Simulation summary

Compound  System  Functional  Remark  ¹⁷O quadrupolar coupling constant C_Q [MHz]
amorphous InGaZnO4 (a-InGaZnO4)  O atom (bonded to 1 Ga and 2 Zn; 3.22 Å from the defect) at an O vacancy holding two H (charge 0; as two H on metals; the missing O was bonded to 2 In, 1 Ga and 1 Zn; nearest metals Ga at 2.1 Å, In at 2.2 Å, Zn at 2.3 Å, In at 2.5 Å and Zn at 3.2 Å)  HSE06 on r²SCAN geometries  such values missed their lab check; a learned potential made the glass  5.15